Crystal  Space group  Theory  Result
La4V5Si4O22  P-1  HSE  largest sphere-integrated V moment magnitude 1.54 μ_B
NiMn3O8  R-3m  HSE  largest sphere-integrated Mn moment magnitude 2.68 μ_B; largest sphere-integrated Ni moment magnitude 0.10 μ_B
Sn2VCl6  P21/c  HSE  largest sphere-integrated V moment magnitude 2.47 μ_B
Ca2CoNpO6  P21/c  HSE  largest sphere-integrated Co moment magnitude 2.60 μ_B; largest sphere-integrated Np moment magnitude 1.13 μ_B
VAsO2  C2/m  HSE  largest sphere-integrated V moment magnitude 1.52 μ_B
Sr7Mn7O20  P2/m  HSE  largest sphere-integrated Mn moment magnitude 3.12 μ_B
RbAg2VBr6  P1  HSE  largest sphere-integrated V moment magnitude 1.85 μ_B
NiTeI2  P21/m  HSE  largest sphere-integrated Ni moment magnitude 1.40 μ_B; largest sphere-integrated I moment magnitude 0.11 μ_B